Computed values

formula	case	method	remark	Bader charge of the Sn atom [e]	total Bader charge of the ligands [e]	outward displacement of the Sn atom [Å]	length of the Sn atom's shortest bond to the surface [Å]	number of the Sn atom's remaining bonds to the surface
bare rutile SnO2(110)	top Sn atom (originally bonded to 5 O) carrying 3 CH3COO (the surface has 3 H on its O atoms), 1.29 nm² cell	r2SCAN+rVV10	a state may be metastable; sensitive to the slab's thickness	2.57	-2.00	1.27	2.13	4